| formula | method | remark | log10 kf(200 °C) in s⁻¹ | log10 kf(300 °C) in s⁻¹ | log10 kf(400 °C) in s⁻¹ | log10 of the site-normalized backward rate constant in s⁻¹ at unit coverages, 300 °C |
|---|---|---|---|---|---|---|
| reaction Mo(C2H4)Cp2Cl* → MoCp2Cl* + C2H4* on Mo(110) | harmonic transition-state theory on rev-vdW-DF2 | this method missed its lab check on barriers | 7.7 | 8.7 | 9.3 | 8.6 |